First-principles data

According to hybrid DFT (HSE06), Na3LaNd2Te6 in C2/m (remark: 4f levels left out) has a computed min. direct gap of 2.30 eV, a computed electronic band gap Eg with SOC included of 1.55 eV and a computed spin-orbit-corrected direct band-gap energy of 2.18 eV.

According to DFT (r2SCAN), V3Mn2Al in P4mm has a Drude plasma frequency of 3.31 eV, a vF,rms of 2.97 ×10⁵ m/s, an interconnect figure of merit ρλ of 14.7 ×10⁻¹⁶ Ω m², a smallest intraband plasma frequency of 1.79 eV, a largest intraband plasma frequency of 3.85 eV and a product of resistivity and electron mean free path along the most favourable axis of 10.7 ×10⁻¹⁶ Ω m².